HSE06-D3//r2SCAN+rVV10 gives AlMe2Cl adsorbed on Ge(111), with one Cl on each top Ge atom (coverage 0.80 per nm², intact) (remark: not checked against measurements; counts from the monomer, though the vapour can be largely dimers) an adsorption energy (negative if bound) of -0.42 eV.

PBEsol ΔSCF on r2SCAN+rVV10 geometries gives a Si atom (in C2H6Si; bonded to 2 C, and to 3 Ru of the surface) of the adsorbed product of the step SiMe3* → SiMe2* + Me* (earlier: SiMe3(NMe2) dissociates at its bond to NMe2) on bare Ru(0001) (coverage 0.99 per nm²) (remark: its lab check passed, but had no case like this; the product may have lower forms) a core-level Si 2p3/2 binding energy (from the Fermi level, calibrated to one measured line) of 99.25 eV.

HSE06 (partly with r2SCAN force constants) + T-matrix and Boltzmann transport gives substitutional Nb in Si (charge +1, Nb relaxed off the site, no free-carrier scattering, 1e20 defects/cm³, 300 K, relaxation-time approximation) (remark: the same calculation in r2SCAN missed its lab check on dopants that give free carriers; from a small supercell, whose images affect the defect strongly) a phonon frequency (below which 50% of the heat is carried) of 1.2 THz and a phonon mean free path (below which 50% of the heat is carried) of 2600 nm.

transition-state theory on rev-vdW-DF2//r2SCAN+rVV10 predicts that the reaction C4H11OSi* → CH3* + C3H8OSi* at a full inhibitor layer of methoxytrimethylsilane (bound by SiMe3(OMe) → SiC4H11O* + ½ H2; 2.7 per nm²) on clean W(110) surface (1.48 nm² cell) (remark: r2SCAN+rVV10 missed its lab check on layers' densities and losses; a product that is written as adsorbed lies loose; other bonds change too; some of the layer's molecules broke further as it was packed; the product can fall back, so it assumes a further step that takes 1 s; the products may lie far above their lowest places) has a log10 of the net rate per site in s⁻¹, ignoring competing reactions (150 °C) of -5.0, a log10 of the net rate per site in s⁻¹, ignoring competing reactions (250 °C) of -4.0, a log10 of the net rate per site in s⁻¹, ignoring competing reactions (350 °C) of -3.4 and a log10 of the net rate per site in s⁻¹, ignoring competing reactions (450 °C) of -2.9.